MgZn4O5 (magnesium zinc oxide) [P3m1]
functional: DFT (r2SCAN)
electrons per atom (filled shells, Zn 3d): 9.9
band centre from the valence band top (filled shells, Zn 3d): -4.60 eV
electrons per atom (filled shells, O 2p): 5.4
band centre from the valence band top (filled shells, O 2p): -2.96 eV

Hg(OH)F [P2_12_12_1]
functional: DFT (r2SCAN)
electrons per atom (filled shells, F 2p): 5.7
band centre from the valence band top (filled shells, F 2p): -2.50 eV

TiNiRhIn [F-43m]
functional: DFT (r2SCAN)
electrons per atom (filled shells, Ti 3d): 2.8
band centre from the Fermi level (filled shells, Ti 3d): -2.35 eV
electrons per atom (filled shells, Ni 3d): 8.8
band centre from the Fermi level (filled shells, Ni 3d): -2.27 eV
electrons per atom (filled shells, Rh 4d): 8.4
band centre from the Fermi level (filled shells, Rh 4d): -3.01 eV

C6H12N2O3 [P-1]
functional: r²SCAN+rVV10
electrons per atom (filled shells, C 2p): 2.6
band centre from the valence band top (filled shells, C 2p): -4.86 eV
electrons per atom (filled shells, H 1s): 0.6
band centre from the valence band top (filled shells, H 1s): -5.34 eV
electrons per atom (filled shells, O 2p): 4.8
band centre from the valence band top (filled shells, O 2p): -3.03 eV

Hf-In compound HfIn [C2/m]
functional: DFT (r2SCAN)
electrons per atom (filled shells, Hf 5d): 3.1
band centre from the Fermi level (filled shells, Hf 5d): -1.88 eV
electrons per atom (filled shells, In 5s): 1.1
band centre from the Fermi level (filled shells, In 5s): -6.09 eV
electrons per atom (filled shells, In 5p): 2.2
band centre from the Fermi level (filled shells, In 5p): -3.33 eV

Ca-Mg-Ag compound CaMg9Ag3 [C2/m]
functional: DFT (r2SCAN)
electrons per atom (filled shells, Ag 4d): 9.9
band centre from the Fermi level (filled shells, Ag 4d): -5.31 eV

TiVRh2 [Amm2]
functional: DFT (r2SCAN)
electrons per atom (filled shells, Ti 3d): 2.8
band centre from the Fermi level (filled shells, Ti 3d): -2.47 eV
electrons per atom (filled shells, V 3d): 3.8
band centre from the Fermi level (filled shells, V 3d): -2.07 eV
electrons per atom (filled shells, Rh 4d): 8.3
band centre from the Fermi level (filled shells, Rh 4d): -3.25 eV

Ba2AuGaN (barium gold gallium nitride) [P2_1/m]
functional: r²SCAN+rVV10
electrons per atom (filled shells, Ba 5p): 5.9
band centre from the Fermi level (filled shells, Ba 5p): -13.65 eV
electrons per atom (filled shells, Au 5d): 9.7
band centre from the Fermi level (filled shells, Au 5d): -4.67 eV
electrons per atom (filled shells, Ga 4s): 1.4
band centre from the Fermi level (filled shells, Ga 4s): -5.84 eV